formula, case, theory, remark, result
reaction SiI2N(C(CH3)(NCH3))(CH3)* ⟶ SiIN(C(CH3)(NCH3))(CH3)* + I* on a NiSi(010) slab terminated by Ni and Si (cell axes ordered b < a < c), -, harmonic transition-state theory on rev-vdW-DF2, this method missed its lab check on barriers, "log10 of the forward rate constant in s⁻¹ (200 °C) 12.0; log10 of the forward rate constant in s⁻¹ (300 °C) 12.1; log10 of the forward rate constant in s⁻¹ (400 °C) 12.1; log10 of the backward rate constant in s⁻¹ (300 °C, per site at unit coverages) 6.8"
the reaction CHCCHCHO* → CHCHCCH* + O* on Rh(100), -, harmonic transition-state theory on rev-vdW-DF2, this method missed its lab check on barriers, "log10 of the forward rate constant in s⁻¹ (200 °C) 1.9; log10 of the forward rate constant in s⁻¹ (300 °C) 3.9; log10 of the forward rate constant in s⁻¹ (400 °C) 5.3; log10 of the backward rate constant in s⁻¹ (300 °C, per site at unit coverages) 2.0"
reaction OCHCH2CO* + O* → OCCH2CO* + OH* on the Ir(100) surface, -, harmonic transition-state theory on RPBE//rev-vdW-DF2, -, "log10 of the forward rate constant in s⁻¹ (200 °C, per site at unit coverages) 5.5; log10 of the forward rate constant in s⁻¹ (300 °C, per site at unit coverages) 6.7; log10 of the forward rate constant in s⁻¹ (400 °C, per site at unit coverages) 7.5; log10 of the backward rate constant in s⁻¹ (300 °C, per site at unit coverages) 1.5"
reaction HfCp2* → Hf(Cp)* + (Cp)* on Si-terminated HfSi(210) (axes b < c < a), -, harmonic transition-state theory on RPBE//rev-vdW-DF2, DFT didn't follow the whole path, "log10 of the forward rate constant in s⁻¹ (200 °C) 7.3; log10 of the forward rate constant in s⁻¹ (300 °C) 8.4; log10 of the forward rate constant in s⁻¹ (400 °C) 9.1; log10 of the backward rate constant in s⁻¹ (300 °C, per site at unit coverages) 4.3"
surface reaction Mo(PF3)6_ads → Mo(PF3)5_ads + PF3_ads on Mo(110) with an O precoverage of 6.8 × 10¹⁴ atoms/cm², 1.75 nm² cell, harmonic transition-state theory on rev-vdW-DF2, this method missed its lab check on clean surfaces' barriers, "log10 of the forward rate constant in s⁻¹ (200 °C) -1.4; log10 of the forward rate constant in s⁻¹ (300 °C) 1.2; log10 of the forward rate constant in s⁻¹ (400 °C) 3.1; log10 of the reaction probability per collision from the gas (300 °C, if the layer doesn't block it) -12.0"
the reaction Cu(iPr-amd)* → Cu(CH3CH(CH2)NC(CH3)NCH(CH3)CH3)* + H* on Al-terminated θ-CuAl2(001) precovered with 2.7 CH3CH(CH2)CH3 per nm², "1.83 nm² cell, iPr-amd: N,N'-diisopropylacetamidinate", harmonic transition-state theory on r2SCAN+rVV10//rev-vdW-DF2, "the same calculation in rev-vdW-DF2 missed its lab check on clean surfaces' barriers; the surface itself rearranges; the layer rearranges into a lower form than its reference; counts from the reactant's rearranged layer; the search may have missed a lower arrangement of the layer; may be too fast, as any rise to the separated fragments isn't counted", log10 of the forward rate constant in s⁻¹ (200 °C) -4.9; log10 of the forward rate constant in s⁻¹ (300 °C) -1.9; log10 of the forward rate constant in s⁻¹ (400 °C) 0.3
CH2C(C)CC(a) → CHC(C)CC(a) + H(a) on RuAl(110)-Al/Ru, -, harmonic transition-state theory on RPBE//rev-vdW-DF2, -, "log10 of the forward rate constant in s⁻¹ (200 °C) 1.6; log10 of the forward rate constant in s⁻¹ (300 °C) 3.6; log10 of the forward rate constant in s⁻¹ (400 °C) 5.0; log10 of the backward rate constant in s⁻¹ (300 °C, per site at unit coverages) 9.4"
the reaction ZrBr4* + AlCl3* → AlBrCl3* + ZrBr3* on Al-terminated D023-ZrAl3(110), -, harmonic transition-state theory on RPBE//rev-vdW-DF2, "a lower path, on which other bonds change too, may exist; a reactant or product has no intact minimum", "log10 of the forward rate constant in s⁻¹ (200 °C, per site at unit coverages) -11.5; log10 of the forward rate constant in s⁻¹ (300 °C, per site at unit coverages) -7.2; log10 of the forward rate constant in s⁻¹ (400 °C, per site at unit coverages) -4.2"